crystal & symmetry & system & theory & remark & result \\
\hline
amorphous Ga-Zn oxide (Ga:Zn = 1:5) & - & Zn atom (bonded to 3 O; to 4 O without the defect; 1.77 Å from the defect) at an O vacancy (charge 0; the missing O was bonded to 4 Zn; nearest metals Zn at 1.3 Å, Zn at 1.7 Å, Zn at 1.8 Å, Zn at 2.9 Å and Zn at 3.5 Å) & HSE06 on r²SCAN geometries & such values missed their lab check; a learned potential made the glass & C_Q (e²qQ/h) of ⁶⁷Zn -9.9 MHz \\
aqueous TaO(OH)$_2$-OTaO(OH)$_2$ + HF$_2$⁻ reaction (Ta–O cleavage, Ta$_2$O$_5$ cluster model) & - & plus 2 explicit H2O, etchant conc. 1 M, route beginning with attachment of the incoming group to the metal & PBE0-D3(BJ)/SMD//B3LYP-D4 & this method missed its lab check; in ωB97M-V/SMD it lies below a neighboring minimum, so is no barrier from that side; includes the metal's uptake of water; the metal may hold too few waters; forms with a further bridge, which can be much lower, were left out & activation free energy ΔG‡ from the isolated reactants to TS1 at 25 °C (H transfer with formation of the Ta-F bond) -25.8 kJ/mol \\
anatase (TiO$_2$) & - & nitrogen substituting for oxygen (NO), M$_{tot}$ = 1 μ_B at q = +6, M$_{tot}$ = 0 μ_B at q = +5, metastable state at q = +6 & r2SCAN & it has rearranged away from the named sites; one charge is never the lowest (negative U); an unsure charge correction; one charge would lose its carrier to a band & configuration-coordinate difference ΔQ between the q = +6 and q = +5 equilibrium geometries 1.90 amu^½ Å; largest single-atom relaxation between charge states +6 and +5 0.15 Å \\
TaN & No. 189 & V_N–B complex, vacancy creation plus B insertion beside 5 Ta, B$_2$H$_6$ dissociating to supply B and give off H$_2$, removed N at the pure element's chemical potential & RPBE on rescaled r²SCAN geometries & not checked against measurements & E$_{sol}$ (no ZPE) 1.80 eV; heat of solution with the ZPE correction calculated in r2SCAN 1.51 eV \\
α-GaN & - & calcium substituting for gallium (CaGa), charge 0, spin 1/2, about Cs symmetry, nucleus: Ga with 4 N at 1.93 to 1.95 Å, 3.38 Å from the atom with the most spin & HSE06 & - & ⁶⁹Ga quadrupole coupling constant -3.85 MHz; quadrupolar asymmetry parameter η$_Q$ 0.32; spin-up minus spin-down electron count in the atom's Voronoi cell -0.002 electrons; s-orbital spin population in the atom's PAW sphere -0.001 electrons; p-orbital spin population in the atom's PAW sphere -0.001 electrons \\
pristine ruthenium (0001) substrate & - & surface Ru atom (bonded to 9 Ru, and to N of the adsorbate; 0.1 Å above the adsorbate-free surface's top heavy atom) beside intact adsorbed HNEt2, adsorbate coverage of 0.99 per nm² & r²SCAN ΔSCF on r²SCAN+rVV10 geometries & its lab check passed, but had no case like this & binding energy of the Ru 3d5/2 photoemission line (zero at the Fermi level, calibrated using one measured line) 279.82 eV; Ru 3d5/2 binding energy shift relative to the substrate peak -0.18 eV; Ru 3d5/2 BE shift from the substrate line (initial-state part only) -0.15 eV; core-hole screening contribution to the Ru 3d5/2 BE shift relative to the substrate signal -0.03 eV \\
ZrO$_2$ (polar orthorhombic, No. 29) doped with Y on 3.12% of cation sites and H on 1.56% of anion sites & - & σ = 0, single SQS configuration, Zr$_{31}$YO$_{63}$H & r²SCAN+rVV10 & - & average clamped static dielectric constant 24.9; static dielectric tensor component ε$_{11}$ at fixed strain, with 1 along the long axis a 21.1; low-frequency dielectric constant along [010], clamped cell 26.4; ε$_c$ at fixed strain (static, polar axis) 27.0 \\
initially bare Ge(100), with buckled dimers (p(2×2)), after adsorbing 6.3 S per nm² & - & 1.28 nm² cell & r²SCAN+rVV10 & a rebuilt layer, which a real surface needn't reach & initial mean Bader charge of surface Ge later bonded to 2 added S 0.07 e; mean QTAIM (Bader) atomic charge of surface Ge in the modified surface, 2 added S attached 0.73 e; pre-modification average Ge–Ge back-bond distance (bonds that remain unbroken) at surface Ge sites that bind 2 added S 2.475 Å; mean interatomic distance along intact Ge–Ge back bonds in the modified surface, for surface Ge binding 2 added S 2.475 Å \\
wurtzite AlN & - & antimony substituting for nitrogen (SbN), charge +2, spin 1, about Cs symmetry, nucleus: Al with 4 N at 1.84 to 1.95 Å and 1 Al at 2.58 Å, 4.68 Å from the atom with the most spin, mean of 2 alike & PBEsol on HSE06 geometries & the isotropic part lacks core polarization & isotropic component of the aluminum-27 hyperfine interaction 6.83 MHz; ²⁷Al anisotropic hyperfine constant b (A∥ = a + 2b) 1.36 MHz \\
Pt(CO)$_2$ adsorbed on the Pt(111) surface & - & - & rev-vdW-DF2 & - & net Bader charge of the adsorbate 0.06 e; work-function difference between the surface with and without the adsorbate, one adsorbate per 1.29 nm² -0.02 eV; maximum harmonic vibrational wavenumber of the adsorbate 2037 cm^-1 \\
3C-SiC & - & cobalt substituting for silicon (CoSi), total magnetic moment 0 μB for q = +1 and 1 μB for q = 0 & HSE06 + one-dimensional multiphonon theory & a lower electronic state was found; such values missed their lab check badly, and real capture can be far faster & direct multiphonon hole capture cross-section at 300 K, charge state 0 6.6e-17 cm²; direct multiphonon hole capture cross-section at 150 K, charge state 0 7.2e-17 cm²; direct multiphonon hole capture cross-section at 450 K, charge state 0 7.9e-17 cm²; hole capture coefficient C$_p$ at 300 K by direct multiphonon capture, initial charge state 0 5.9e-10 cm³/s; activation energy of the hole capture cross section near 300 K for charge state 0 0.01 eV \\
single W adatom on Ta(110) with 0.25 ML Pd substituted into the top layer & - & - & RPBE & the same calculation in r2SCAN+rVV10 missed its lab check on metal adatoms; the added element's arrangement is assumed & ΔE$_{ads}$ from the free atom (negative = exothermic) -5.629 eV \\